| formula | case | method | remark | result |
|---|---|---|---|---|
| zinc-blende gallium antimonide | Si(Sb), most stable geometry for each charge state | HSE06 | not checked against measurements | diagonal component of the isotropic elastic dipole tensor, P_11 = P_22 = P_33 (charge state -1, E_F at VBM, positive for lattice expansion) -5.4 eV |
| 3C-silver | pair made of a vanadium substitutional and an Ag vacancy, most stable configuration on the diffusion path | r²SCAN | a rival form or path lies close; the same calculation in PBEsol missed its lab check | isotropic elastic dipole (positive for lattice expansion) -4.0 eV |
| zinc-blende indium phosphide | Hf(In), most stable geometry for each charge state | DD-r²SCAN | - | diagonal component of the isotropic elastic dipole tensor, P_11 = P_22 = P_33 (charge state +1, E_F at VBM, positive for lattice expansion) 1.0 eV |